| Compound | Case | Method | Remark | E<sub>B</sub>(Hf 4f7/2) − E<sub>B</sub>(substrate Hf 4f7/2) [eV] |
|---|---|---|---|---|
| monoclinic HfO<sub>2</sub>(001) hydroxylated to 7.6 bridged OH groups/nm² | surface Hf atom (bonded to 6 O, and to F of the adsorbate; 1.1 Å below the adsorbate-free surface's top heavy atom) beside reacted hexafluorobutadiene (turned into C4HF6 (with H from the slab, on Hf and O)), coverage = 0.95/nm2 | PBEsol ΔSCF on r²SCAN+rVV10 geometries | its lab check passed, but had no case like this; other products may be lower; less sure for a transition metal in a compound | -0.17 |